Simulation summary

We ran DFT (r2SCAN) on cubic Ga14Cu6Ni12Sc6Ge (No. 200) (plane: (1 1 0), along: 0 0 1) and found that its ideal shear strength is 11.5 GPa and its shear strain at the peak stress is 20 %.

We ran DFT-PBEsol on cubic TaBaO3 (No. 221) (plane: (0 0 1), along: 1 1 0) and found that its ideal shear strength is 27.4 GPa and its shear strain at the peak stress is 35 %.

When Sc2VNiOs4B2 (P4/mbm) (plane: (0 0 1), along: 1 0 0) is calculated with DFT-PBEsol, the ideal shear strength is 28.2 GPa and the shear strain at the peak stress is 26 %.